{"compound": "Cs3SnF5", "space_group": "Cm", "method": "r2SCAN+rVV10", "calculated density [g/cm³]": 4.59, "atomization energy per atom [eV atom⁻¹]": 3.95}
{"compound": "MgRh2B2", "space_group": "Fddd", "method": "r²SCAN", "formation energy from the elements [eV atom⁻¹]": -0.43}